First-principles data

compound & space group & system & theory & remark & surface formation energy [J m-2] \\
\hline
K$_{2}$Mg$_{2}$Al$_{2}$OHF$_{11}$ & P2$_{1}$2$_{1}$2$_{1}$, No. 19 & (010) surface & r²SCAN & - & 0.54 \\
As1 Br1 Hg2(110) surface & I$\bar{4}$2d & - & r²SCAN+rVV10 & - & 0.17 \\
rock-salt tin monosulfide & Fm-3m, No. 225 & (311) surface & r²SCAN+rVV10 & - & 0.37 \\
strontium carbonate (SrCO$_{3}$) & Cmcm, No. 63 & (111) surface & r²SCAN & - & 0.32 \\
HfNbMn4 & P63mc & (11-20) surface & GGA-PBEsol & - & 3.08 \\
In$_{2}$SrLi$_{2}$Ge$_{2}$ & R-3m, No. 166 & (10-14) surface & r²SCAN & - & 0.50 \\
BC3N & P3m1 & (0001) surface, another cut & r²SCAN & - & 0.05 \\
BiAuK$_{2}$ & Cmcm, No. 63 & (110) surface & r²SCAN+rVV10 & - & 0.38 \\
Zn$_{3}$Cu$_{2}$Os & Cmmm, No. 65 & (110) surface & r²SCAN & - & 1.77 \\
Ti12Fe12N5 & F-43m & (111) surface & r²SCAN & - & 2.17 \\
Mn$_{2}$Ti$_{4}$N & Fd-3m, No. 227 & (110) surface & r²SCAN & - & 2.09 \\
Tl2TiO5 & Pnma & (013) surface & r²SCAN & - & 0.89 \\
Ag$_{2}$SrS$_{2}$ & I4$_{1}$/amd, No. 141 & (103) surface & r²SCAN & - & 0.53 \\
ZrNb2MnFe4 & R3m & (11-20) surface & r²SCAN & - & 2.46 \\
CsNa7S20 & Pm & (111) surface & r²SCAN & perhaps lowered by a distortion & 0.19 \\
LaMoN3 & P31c & (10-10) surface & r²SCAN & - & 1.06 \\